Calculated properties

Ti2VSi3 (Amm2), -1.6% biaxial strain in the (100) plane | PBEsol | density of states within about 0.2 eV of the Fermi level 0.603 states/eV per atom | energy relative to the unstrained cell 4.303 meV/atom | mean in-plane stress, positive in tension -3.393 GPa
trigonal SrSbBiO6 (P312, #149), -3% uniaxial deformation along [11-20] | r2SCAN | volume 15 Å³ per atom
trigonal PtTiS2Se2 (P-3m1, #164) | r2SCAN+D3(BJ) | energy of formation -0.9 eV per atom
Na2InAlSe2S2 (C2) | evGW0@PBEsol | theoretical band gap 3.8 eV